Calculated properties

second transition state in the aqueous cleavage of the Si-O bond of Si(NH2)(OH)2-OSiH3 (a cluster model of silicon oxynitride) by H3PO4 with H3O⁺, 3 further explicit waters, etchant at 1 mol/L, its parts already together, associative path; at this point: Si-O forms / ωB97M-V/SMD//B3LYP-D4 / Si(central)–O(leaving) Wiberg index 0.66 / IAO-derived charge of the silicon center 1.83 e / IAO atomic charge on the departing O atom -1.03 e / bond order (Wiberg) of the nascent Si–O bond 0.18
the first transition state in the aqueous cleavage of the Si-O bond of Si(OH)2-O in the ring Si(OH)2O(SiH2O)2 (a cluster model of strained SiO2) by H2PO4⁻, 3 further explicit waters, etchant at 1 mol/L, associative path; at this point: Si-O forms / ωB97M-V/SMD//B3LYP-D4 / Si(central)–O(leaving) Wiberg index 0.69 / IAO-derived charge of the silicon center 1.89 e / IAO atomic charge on the departing O atom -1.02 e / bond order (Wiberg) of the nascent Si–O bond 0.21
intermediate in the aqueous cleavage of the Si-O bond of Si(OH)3-OC(O)CH3 (a cluster model of deposited SiO2) by HF with H3O⁺, 3 further explicit waters, etchant at 1 mol/L, its parts already together, associative path; at this point: adduct / ωB97M-V/SMD//B3LYP-D4 / Si(central)–O(leaving) Wiberg index 0.39 / IAO-derived charge of the silicon center 1.93 e / IAO atomic charge on the departing O atom -0.56 e / Wiberg bond order (WBO) of the new silicon–fluorine bond 0.53
second intermediate in the aqueous cleavage of the Si-O bond of Si(OSiH3)2(OH)-OH (a cluster model of SiO2) by two HF, 3 further explicit waters, etchant at 1 mol/L, its parts already together, associative path; at this point: adduct / ωB97M-V/SMD//B3LYP-D4 / Si(central)–O(leaving) Wiberg index 0.42 / IAO-derived charge of the silicon center 1.92 e / IAO atomic charge on the departing O atom -0.71 e / Wiberg bond order (WBO) of the new silicon–fluorine bond 0.49
first intermediate in the aqueous cleavage of the Si-O bond of Si(OH)3-OSi(CH3)3 (a cluster model of a silylated oxide or low-k film) by water (helped by H3PO4), 3 further explicit waters, etchant at 1 mol/L, associative path; at this point: adduct / ωB97M-V/SMD//B3LYP-D4 / Si(central)–O(leaving) Wiberg index 0.66 / IAO-derived charge of the silicon center 1.87 e / IAO atomic charge on the departing O atom -0.98 e
first intermediate in the cleavage of the Si–O bond of the SiO<sub>2</sub> cluster model Si(OH)<sub>2</sub>F-OSiH<sub>3</sub> by HF<sub>2</sub>⁻ in water, 2 further explicit waters, etchant at 1 mol/L, associative path; at this point: adduct / ωB97M-V/SMD//B3LYP-D4 / Si(central)–O(leaving) Wiberg index 0.68 / IAO-derived charge of the silicon center 1.95 e / IAO atomic charge on the departing O atom -1.02 e
the third intermediate in the aqueous cleavage of the Si-O bond of Si(OH)2F-OSi(OH)3 (a cluster model of SiO2) by acid hydrolysis with H3O⁺, 4 further explicit waters, etchant at 1 mol/L, associative path; at this point: adduct / ωB97M-V/SMD//B3LYP-D4 / Si(central)–O(leaving) Wiberg index 0.35 / IAO-derived charge of the silicon center 1.94 e / IAO atomic charge on the departing O atom -0.84 e
Si(C<sub>2</sub>H<sub>5</sub>)(CH<sub>3</sub>)<sub>2</sub>–OSiH<sub>3</sub> in aqueous solution, reactant state, dash marks the bond to be attacked / ωB97M-V/SMD//B3LYP-D4 / Si(central)–O(leaving) Wiberg index 0.70 / IAO-derived charge of the silicon center 1.58 e / IAO atomic charge on the departing O atom -1.01 e / HOMO level -9.858 eV / lowest unoccupied MO energy (orbital may be spatially diffuse) 1.042 eV
the second intermediate in the aqueous cleavage of the Si-O bond of Si(OH)3-OGe(OH)3 (a cluster model of SiGe's oxide) by H3PO4 with H3O⁺, 3 further explicit waters, etchant at 1 mol/L, its parts already together, associative path; at this point: adduct / ωB97M-V/SMD//B3LYP-D4 / Si(central)–O(leaving) Wiberg index 0.34 / IAO-derived charge of the silicon center 1.90 e / IAO atomic charge on the departing O atom -0.81 e
initial intermediate in aqueous-phase Si–O bond breaking by H<sub>3</sub>PO<sub>4</sub> in the SiF<sub>3</sub>–OSi(OH)<sub>3</sub> cluster model of SiO<sub>2</sub>, no further explicit waters, etchant at 1 mol/L, associative path; at this point: adduct / ωB97M-V/SMD//B3LYP-D4 / Si(central)–O(leaving) Wiberg index 0.69 / IAO-derived charge of the silicon center 2.04 e / IAO atomic charge on the departing O atom -1.02 e